1. CsCl-type MgRh: RPBE (remark: not checked against measurements) dimensionless electron–phonon coupling λ_el-ph 0.179, transport electron-phonon coupling constant λ_tr 0.192, Allen-Dynes logarithmic average phonon frequency 13.4 meV
2. Si(100)-(2×1), with one H on each dimer atom, N atom (in C6H18N3Sn; bonded to 2 C and Sn; one of 3 alike) of reacted Sn(NMe2)4 (split into C6H18N3Sn (on Si) and C2H6N (on Si)), coverage 0.85 per nm²: HSE06 ΔSCF on r2SCAN+rVV10 geometries (remark: not checked against measurements; other products may be lower) N 1s binding energy shift with respect to N bound to 2 C and one Sn in gas-phase TDMASn -1.12 eV
3. bare AlN(0001) with a (2×2) Al adatom reconstruction, reaction SiH4(g) → SiH3* + H* (dissociative adsorption; SiH3 goes to the Al adatom and H to the Al rest atom) at an adatom and the nearest rest atom (bare Al and bare Al), cell area 1.00 nm²: r2SCAN+rVV10 (remark: other bonds change too; the product isn't quite the equation's) zero-point correction to the reaction energy (from the separated reactants to the product) 0.01 eV
4. reaction ring-C6* → chain-C6* on Co/Si-terminated CoSi(100), chain-C6: a chain of bare carbon atoms, ring-C6: a ring of bare carbon atoms: harmonic transition-state theory on rev-vdW-DF2 (remark: this method missed its lab check on barriers; the surface itself rearranges; the barrier may be too low, as DFT didn't follow the whole path) log10 of the forward rate constant in s⁻¹ at 200 °C 7.7, log10 of the forward rate constant in s⁻¹ at 300 °C 8.7, log10 of the forward rate constant in s⁻¹ at 400 °C 9.4, log10 of the reverse rate coefficient in s⁻¹ at 300 °C -2.4
5. an O vacancy near the interface of amorphous HfO2 on amorphous InGa3Zn2O8, 2.6 Å into the amorphous InGa3Zn2O8 from interface 2, total charge +2, reaction: H in the O vacancy + H on a nearby anion → the vacancy + H2: r2SCAN meta-GGA (remark: one path at one site in one model; the reactants have a lower arrangement; not checked against measurements) barrier for the forward reaction 0.50 eV, ΔE_rxn 0.28 eV
6. interstitial O in loosely packed, low-density amorphous InGaZnO4 (4.75 g/cm³), at a site where it rests at charge 0 as a peroxide ion, with O bonded to Ga at 1.86 Å, and O bonded to Zn at 1.97 Å, In at 2.14 Å: r2SCAN meta-GGA (remark: a learned potential made the glass; not checked against measurements, and a related check on crystals missed; a single hole may be bound too weakly; one site in one model) effective two-electron correlation energy (U_eff) -0.17 eV
7. bare Mo(110), reaction Mo(NMe2)4 → C8H23MoN4* + H* (by C-H scission; Mo(NMe2)4 = tetrakis(dimethylamido)molybdenum) at a full inhibitor layer of acetic acid (bound by AcOH → C2H3O* + O* + ½ H2; 3.9 per nm²), 1.54 nm² cell: rev-vdW-DF2//r2SCAN+rVV10 (remark: not checked against measurements; a product has no bond to the surface, and might desorb) ΔE_r for forming the adsorbed products from the non-interacting reactants -0.41 eV
8. monoclinic HfO2 (space group P21/c), Zr on Hf's site, in its lowest form at each charge: HSE06 hybrid DFT (remark: not checked against measurements) ΔV_rel (q = -1, E_F = E_V) 3.2 Å3, relaxation volume of the defect with charge -1, electron chemical potential at the CBM 3.2 Å3
9. electron-attachment-induced cleavage of vapor-phase SiCl3(NiPr2) into neutral SiCl2(NiPr2) and the atomic chlorine anion: B2GP-PLYP-D3(BJ)//ωB97X-D3(BJ) (remark: not checked against measurements) 0 K thermochemical limit for the reaction 1.19 eV
10. amorphous SiO2 with 4.1 OH per nm², etch step (*O)2Si(OH)2 + HF(g) → (*O)2SiF(OH) + H2O(g) (HF replacing OH), at a site where one Si atom starts bonded to O at 1.60, O at 1.63, O at 1.64, O at 1.64 Å, 1.45 nm² cell: r2SCAN+rVV10 (remark: one patch of a glass that a learned potential made; one site of one small amorphous model; the surface is metastable, as it has a lower form) silicon-fluorine distance in the transition-state geometry, for the bond that forms 2.11 angstrom, oxygen-hydrogen distance in the transition-state geometry, for the bond that forms 1.11 angstrom, fluorine-hydrogen distance in the transition-state geometry, for the bond that breaks 1.28 angstrom, silicon-oxygen distance in the transition-state geometry, for the bond that breaks 1.74 angstrom, lower bound on the magnitude of the transition-state imaginary frequency 556 1/cm
11. aluminum-doped wurtzite ZnO (12.5% of the cation sites) with 6.25% compensating cation vacancies, no applied stress, one SQS realization with cell contents Zn39Al6O48: HSE06 hybrid DFT (remark: not checked against measurements) c-axis longitudinal acoustic velocity with piezoelectric stiffening 6.30 km s⁻¹
12. Al5Mo (space group R-3c, no. 167), cell and coordinates from the r²SCAN meta-GGA: PBEsol + Boltzmann transport with a constant mean free path (remark: not checked against measurements) transverse Lorentz-force magnetoresistance Δρ/ρ (mean over three axes, B × MFP = 100 T nm) 1.8 %, transverse Lorentz-force magnetoresistance Δρ/ρ (mean over three axes, B × MFP = 1000 T nm) 32 %, orbital contribution to the longitudinal magnetoresistance at Bλ = 100 T nm, averaged over x, y and z 0.87 %, orbital contribution to the longitudinal magnetoresistance at Bλ = 1000 T nm, averaged over x, y and z 18 %
13. RhCl(PF3)2···Si2H6 precursor complex on the gas-phase silylation pathway to Rh(SiH3)(PF3)2 + SiH3Cl, spin multiplicity 1: ωB97X-D3(BJ) Rh-Cl bond length (bond that breaks during the reaction) 2.34 angstrom, Mayer bond order of the reaction's scissile Rh–Cl bond 0.82, Si–Si distance (breaking bond) 2.82 angstrom, Mayer index for the Si–Si bond that undergoes scission 0.20, distance between the Rh and Si atoms that become bonded in the reaction 2.32 angstrom, rhodium-silicon bond order from Mayer analysis for the bond that the reaction forms 0.91
14. bimolecular gas-phase exchange WCl6 + BH3 → WHCl5 + BH2Cl: ωB97X-D3(BJ) distance between the W and Cl atoms of the reacting bond in the first reactant 2.27 angstrom, MBO of the reacting W–Cl bond in reactant 1 1.17, Hirshfeld atomic charge on tungsten in reactant 1 0.57 e, r(B-H) for the reacting bond of reactant 2 1.20 angstrom, MBO(B–H) for the reacting bond in the second reactant 0.98, Hirshfeld charge at the B center of the second reactant 0.18 e
15. 4H-SiC (space group P63mc), interstitial Ag, net spin 1 μB at charge 0 and 0 μB at charge -1, in a metastable form at charge 0: HSE06 hybrid DFT (remark: one charge is never the lowest (negative U); such barriers missed their lab check, and real ones can be far lower) classical electron capture barrier at charge 0 from the configuration coordinate diagram 0.36 eV, electron capture barrier from Marcus theory (initial charge state 0) 0.25 eV, hole capture barrier from Marcus theory (initial charge state -1) 1.67 eV
16. initially bare W(110), after adsorbing 14.2 O per nm², removal of one surface atom as W(g), 0.85 nm² cell: RPBE//r2SCAN+rVV10 (remark: not checked against measurements; an upper bound) lowest removal energy found among the sites, with any ligands supplied by the surface 9.96 eV
17. CH3N(CH2)CCHN(CH2)CH2 adsorbed on δ-Ni2Si(100) (b < a < c setting) with Ni termination: r2SCAN+rVV10//rev-vdW-DF2 (remark: the same calculation in rev-vdW-DF2 missed its lab check) formation energy relative to CH4(g), NH3(g) and H2(g) 7.73 eV
18. titanium replacing one aluminum atom in the outermost layer of the (110) surface of RuAl terminated by aluminum and ruthenium: RPBE on rescaled rev-vdW-DF2 geometries (remark: the same calculation in rev-vdW-DF2 missed its lab check on pure metals) substitution energy E_sub (Ti on the Al site, elemental solid reference states) -0.27 eV, energy of segregation from the corresponding site 4.2 Å deep to this site (negative if favorable) 0.30 eV
19. gaseous WH(OH)F4: ωB97X-D3(BJ) μ_tot 1.68 D
20. one N-for-Al substitution 2.3 Å deep in θ-CuAl2(001) with Al termination, N displaced from the lattice site after relaxation: RPBE on rescaled rev-vdW-DF2 geometries (remark: the same calculation in rev-vdW-DF2 missed its lab check on pure metals; metastable, as a structure with a displaced host atom lies lower) ΔE_sub (N from NH3(g) − 3/2 H2(g), Al to Al(s)) 1.42 eV
21. cation-codoped polar orthorhombic Hf0.5Zr0.5O2 containing Al (6.25% of cation sites) and Ta (6.25% of cation sites), (001)-oriented film at -2% biaxial strain, single Hf14Zr14Al2Ta2O64 special quasirandom structure: DFT-LDA (remark: not checked against measurements) mean static k value at fixed strain 21.8, ε_⊥ (static, normal to the film plane, fixed strain) 23.0, orientationally averaged ε_∞ 5.32, ε_a at fixed strain (static, long axis) 19.1, low-frequency dielectric constant along [010], clamped cell 23.3, static dielectric constant along the polar c axis at fixed strain 23.0
22. vacancy of N in free-standing monolayer ZrNCl (β): r2SCAN+rVV10 (remark: such values missed their lab check) transition level ε(+2/+1) measured from the VBM 0.30 eV, transition level ε(+2/+1) measured down from the CBM 1.89 eV, vacuum-referenced (+2/+1) charge transition level -6.64 eV
23. fcc Cu(111) / about 10 Å of melt-quenched Ta / fcc Cu(111) junction, lowest-E of 3 small samples, bottom → top, close-packed rows ∥, leads aligned: RPBE (remark: the same calculation in r2SCAN missed its lab check; a learned potential made the glass; the film is partly ordered) unrelaxed work of separation at the weakest rigid cut 2.07 J/m², W_sep (relaxed) at the weakest rigid cut 1.85 J/m², rigid work of separation (between the lower Cu and the Ta) 3.03 J/m², rigid work of separation (between the Ta and the upper Cu) 3.15 J/m²
24. monoclinic (P21/c) ZrO2 with Se on 1.56% of the anion sites, Zr32O63Se cell at its equilibrium lattice parameters: r2SCAN meta-GGA (remark: not checked against measurements) orientationally averaged ε_∞ 5.03